Simulation summary

Calculations on CaCoPt4AuSn (Pmmn, no. 59) with DFT-r2SCAN yield a ρ of 14.76 g/cm³, an energy relative to competing phases of 142 meV atom⁻¹, a cohesive energy (E_coh) of 4.96 eV/atom and a DOS(EF) of 0.34 per eV per atom.
Calculations on the (131) Ta5AlC6 surface (C2/m, no. 12) with DFT-r2SCAN yield a surface energy per unit area of 1.71 J/m2.